Computed values

Within PET-MAD-S 1.6 (machine-learned potential), Ta₅Sn₃ (I4/mcm) is found to have a min. optical phonon freq. at Γ (imag. as negative) of 46.81 1/cm. NaC9H7O7 (P-1) (-1.5% uniaxial strain along [001], other dimensions held) was studied in r2SCAN, where its min. optical phonon freq. at Γ (imag. as negative) equals 55.15 1/cm, its average ε∞ equals 2.638 and its directionally averaged long-wavelength refractive index equals 1.624. Mo4Fe (I4/m) was studied in MACE-MPA-0 (machine-learned potential), where its min. optical phonon freq. at Γ (imag. as negative) equals 124.2 1/cm. Within PET-OMat-S (machine-learned potential), Sc₂Co₂Zn (Immm) is found to have a min. optical phonon freq. at Γ (imag. as negative) of 130.9 1/cm. Ta₄SnC₂As (P-6m2) was studied in PET-OMat-S (machine-learned potential), where its min. optical phonon freq. at Γ (imag. as negative) equals 63.51 1/cm. Within PET-MAD-S 1.6 (machine-learned potential), Ag₂PdO₂ (Immm) ((010) in-plane biaxial strain of +2%, no out-of-plane cell relaxation) is found to have a min. optical phonon freq. at Γ (imag. as negative) of 20.02 1/cm. HfZrTi2Ni2Ru2 (P-4m2) was studied in SevenNet-l3i5 (machine-learned potential), where its min. optical phonon freq. at Γ (imag. as negative) equals -69.46 1/cm. La₆BiSe₈ (Fm-3m) was studied in PBEsol, where its min. optical phonon freq. at Γ (imag. as negative) equals 46.35 1/cm. SrAgTeI (P4/nmm) was studied in PBEsol+D3(BJ), where its min. optical phonon freq. at Γ (imag. as negative) equals 21.66 1/cm. Within GFN1-xTB (tight binding), GeBi2Te4 (I-4m2) is found to have a min. optical phonon freq. at Γ (imag. as negative) of -187.6 1/cm. Ni₂CuSn (F-43m) was studied in PET-OMat-S (machine-learned potential), where its min. optical phonon freq. at Γ (imag. as negative) equals 152.2 1/cm. Within PET-OMat-S (machine-learned potential), Cu₃AsSe₄ (P-43m) is found to have a min. optical phonon freq. at Γ (imag. as negative) of 52.54 1/cm. Within PBEsol, Ca₄As₂BrI (R-3m) is found to have a min. optical phonon freq. at Γ (imag. as negative) of 44.00 1/cm. Within PET-OMAD-S+D3(BJ) (machine-learned potential), LiHTe (Pmc2₁) is found to have a min. optical phonon freq. at Γ (imag. as negative) of -100.7 1/cm. Within rigid-ion Morse (force field), BaCoO₂ (P4/nmm) (remark: not the ground state) is found to have a min. optical phonon freq. at Γ (imag. as negative) of 62.97 1/cm. MgHg5S6 (C222) was studied in r2SCAN, where its min. optical phonon freq. at Γ (imag. as negative) equals 18.71 1/cm. A nanosheet of AmOBr (americium oxybromide) was studied in r2SCAN, where its min. optical phonon freq. at Γ (imag. as negative) equals 63.53 1/cm. Bi₂SbSe₄ (Imma) was studied in PET-OMat-S (machine-learned potential), where its min. optical phonon freq. at Γ (imag. as negative) equals -88.73 1/cm. V₄FeIr₅ (P4/mmm) was studied in MACE-MPA-0 (machine-learned potential), where its min. optical phonon freq. at Γ (imag. as negative) equals 45.42 1/cm. Within SevenNet-0 (machine-learned potential), Ni2Mo (P63/mmc) is found to have a min. optical phonon freq. at Γ (imag. as negative) of 59.23 1/cm. Within rigid-ion Morse (force field), Mg4Zn3O7 (R3m) is found to have a min. optical phonon freq. at Γ (imag. as negative) of 76.76 1/cm. Ca2ZrPt7P3 (I-4m2) was studied in SevenNet-l3i5 (machine-learned potential), where its min. optical phonon freq. at Γ (imag. as negative) equals 36.39 1/cm. SnPtO₄ (I4₁md) was studied in MACE-MPA-0 (machine-learned potential), where its min. optical phonon freq. at Γ (imag. as negative) equals 60.58 1/cm. Within rigid-ion Morse (force field), SrFe₂O₄ (Imma) (remark: doubtful: it relaxed to a cell whose proportions differ from the given one's by over 8%) is found to have a min. optical phonon freq. at Γ (imag. as negative) of 100.5 1/cm. Within PET-OMat-S (machine-learned potential), MgPd₄Pt₄ (I4/mmm) is found to have a min. optical phonon freq. at Γ (imag. as negative) of 91.93 1/cm. KHBr₂ (R-3m) was studied in PET-OMat-S+D3(BJ) (machine-learned potential), where its min. optical phonon freq. at Γ (imag. as negative) equals 56.00 1/cm. Within r2SCAN, RbIBr (Cm) is found to have a min. optical phonon freq. at Γ (imag. as negative) of 11.80 1/cm, an average ε∞ of 4.026 and a directionally averaged long-wavelength refractive index of 2.007. Hf₂Co (I4/mcm) was studied in PBEsol, where its min. optical phonon freq. at Γ (imag. as negative) equals 72.07 1/cm. Within PET-OMAD-S (machine-learned potential), Sr4Mg4SnSb3 (Pm) is found to have a min. optical phonon freq. at Γ (imag. as negative) of 56.76 1/cm. ZrGeO4 (I41/amd) was studied in PBEsol, where its min. optical phonon freq. at Γ (imag. as negative) equals 98.95 1/cm. MgIn₂Se₂S₂ (C2) was studied in PBEsol, where its min. optical phonon freq. at Γ (imag. as negative) equals 68.37 1/cm. RuCoSi₄ (R-3m) was studied in PET-OMat-S (machine-learned potential), where its min. optical phonon freq. at Γ (imag. as negative) equals 71.91 1/cm.